Simulation summary

r2SCAN+rVV10 gives the reaction Zr-O + HF → Zr-F + H-O of one molecule with one Zr-O bond in amorphous-phase Zr₂Al₂O₇ (at one 2.12 Å bond picked for a low transition state, with the attacked Zr bonded to 6 O, and the leaving O to 2 Al and 1 Zr at angles of 108° and 130° to the bond, in the product) (remark: a learned potential made the glass; other bonds change too; the molecule falls apart with no barrier; the attacked bond doesn't fully break) a Bader charge on the attacked Zr atom of 2.67 e, a partial charge (Bader) on the leaving O of -1.48 e, a Bader charge q of the F from the incoming molecule of -0.82 e and a Bader charge q(H) of the transferred atom of 0.65 e.